Calculated properties

When unstrained GeO2 (rutile, P42/mnm) is measured, the transverse speed of sound is 4.9 km/s (298 K) and the Debye temperature is 773.3 K (293 K, from elastic constants, Hill average of single-crystal elastic constants, ultrasonic pulse). According to PBEsol, rutile germanium dioxide [P4₂/mnm] (+0.75% biaxial strain in the (001) plane) has a polycrystalline transverse sound velocity of 4.594 km/s and a θD^el of 716.0 K.

According to PBEsol, Ga2AlPSb2 [I-4m2] has a polycrystalline transverse sound velocity of 2.688 km/s and a θD^el of 301.1 K.

In the lab, GaP (F-43m) shows a transverse speed of sound of 3.75 km/s and a Debye temperature of 446 K (300 K). According to PBEsol, 2H-gallium phosphide has a polycrystalline transverse sound velocity of 3.553 km/s and a θD^el of 431.7 K.

According to PET-OMAD-S (machine-learned potential), Co₃Li₂NaO₆ [C2/m] has a polycrystalline transverse sound velocity of 4.325 km/s and a θD^el of 701.5 K.

According to PBEsol, Cd₄SeS₃ [Cm] has a polycrystalline transverse sound velocity of 1.802 km/s and a θD^el of 205.2 K.

According to r2SCAN, WVN₂ [Imm2] has a polycrystalline transverse sound velocity of 4.608 km/s and a θD^el of 721.1 K.

According to PET-OMAD-S (machine-learned potential), BeZn2Cu3 [P-3m1] has a polycrystalline transverse sound velocity of 2.085 km/s and a θD^el of 310.6 K.

In the lab, unstrained ZnS (sphalerite, F-43m) shows a transverse speed of sound of 2.56 km/s. In the lab, unstrained ZnS (β (cubic), F-43m) shows a Debye temperature of 340 K (single crystal). At the PBEsol level, zinc-blende ZnS (-2% biaxial strain in the (001) plane) shows a polycrystalline transverse sound velocity of 2.818 km/s and a θD^el of 353.3 K.

At the PBEsol level, Sr₃BaTe₄ [Pm3̄m] shows a polycrystalline transverse sound velocity of 2.021 km/s and a θD^el of 199.2 K.

At the PBEsol level, Zn₄TeO₃ [P4̄3m] shows a polycrystalline transverse sound velocity of 2.136 km/s and a θD^el of 290.7 K.

According to PBEsol, Al₈Os₃Ru [Immm] has a polycrystalline transverse sound velocity of 4.032 km/s and a θD^el of 553.3 K.

At the PET-OMAD-S (machine-learned potential) level, Zn4TeSe3 [P-43m] shows a polycrystalline transverse sound velocity of 2.216 km/s and a θD^el of 256.4 K.

According to PBEsol, Rb₄ClF₃ [Pm3̄m] has a polycrystalline transverse sound velocity of 1.849 km/s and a θD^el of 206.1 K.

According to PBEsol, ZnBeTe₂ [P4̄m2] has a polycrystalline transverse sound velocity of 2.357 km/s and a θD^el of 267.2 K.

According to PBEsol, GaBP₂ [P3m1] (+3% biaxial strain in the (0001) plane) has a polycrystalline transverse sound velocity of 4.517 km/s and a θD^el of 583.6 K.

According to PET-OMAD-S (machine-learned potential), Nb3VFe4Sb4 [P-43m] has a polycrystalline transverse sound velocity of 2.755 km/s and a θD^el of 360.0 K.